Task: estimate the PBEsol result for a neutral Ga monovacancy (V_Ga) (next to 3 As and 1 Sb) in ordered GaP₀.₂₅As₀.₅Sb₀.₂₅ (Pm, no. 6) (32-atom cell, μ_i = μ_i(pure element)) (remark: doubtful).
Answer: formation enthalpy 2.05 eV

Task: estimate the HSE06 result for Gd substituting for Rh in Rh (Fm-3m) (1 in 27).
Answer: mean density of states in a window of roughly ±0.4 eV centred on E_F 0.907 states/eV per atom, electron spin polarization in an energy window around E_F -1.13 %, total magnetization of the cell 6.342 Bohr magnetons and maximum local spin moment 7.031 Bohr magnetons

Q: What does LDA give for a neutral Sn monovacancy (V_Sn) (site 1 of 3) in SrNb₆Sn₆ (P6/mmm, no. 191) (26 atoms/cell)?
A: The mean density of states in a window of roughly ±0.4 eV centred on E_F is 0.767 states/eV per atom.

Q: What does r2SCAN+D3(BJ) give for substitutional Pb on the Bi site (Pb_Bi) in GeBiTe₃ (P-31m, no. 162) (substitution level 1/6)?
A: The computed widest band gap in the vicinity of the Fermi level is 0.544 eV and the computed energy of the lowest unoccupied state relative to the highest occupied state is 0.000 eV.

Q: What does r2SCAN give for TaNb₅W (Cm, no. 8)?
A: The volume is 17.7 Å³ per atom.

Q: What does r2SCAN give for substitutional Ra on the La site (Ra_La) in rhombohedral LaCuO₃ (dopant: Ra, 12.5%)?
A: The cell length a is 5.484 Å, the lattice constant c is 13.31 Å, the mean distance between the dopant and its 9 nearest neighbours is 2.818 Å and the relative change in volume per atom is 0.915 %.

Q: What does vdW-DF-cx give for substitutional Cd on the Tl site (Cd_Tl) in NaLa₂TlTe₄ (P2/m, no. 10) (substitution level 1/4) (remark: doubtful)?
A: The total magnetization of the cell is 0.307 Bohr magnetons and the maximum local spin moment is 0.125 Bohr magnetons.

Task: estimate the MACE-MPA-0 (machine-learned potential) result for ordered Ba₀.₅Sr₀.₂₅Ca₀.₂₅Te (P2/m, no. 10).
Answer: E_f -1.75 eV per atom

Task: estimate the HSE06 result for substitutional Ru on the Rh site (Ru_Rh) in NbRhNi₂ (Pmmn, no. 59) (substitution level 1/8).
Answer: mean density of states in a window of roughly ±0.4 eV centred on E_F 0.338 states/eV per atom

Task: estimate the WC result for Pd₅Cu₄ (I4/mmm, no. 139).
Answer: computed electronic band gap 0.00 eV

Q: What does PBEsol+D3 give for a (100)-oriented surface of ordered In₀.₈Al₀.₂P₀.₄Sb₀.₆ (C2, no. 5) (t_film = 9.7 Å) (remark: doubtful: it includes the strain energy of another functional's geometry)?
A: The surface formation energy is 0.82 J/m².

Q: What does HSE06 give for MgAg₂SiS₄ (I-42m, no. 121) (remark: doubtful: it includes the strain energy of another functional's geometry)?
A: The E_f is -0.74 eV per atom.